First-principles data

rocksalt MgSe [Fm-3m] (+5.4% [110]/[001] shear strain) was studied in DFT (r2SCAN), where its mean nearest-neighbour (NN) spacing equals 2.732 angstrom, its minimum first-shell coordination distance d$_{min}$ of Mg equals 2.732 angstrom and its longest Mg bond length in the first coordination shell equals 2.733 angstrom.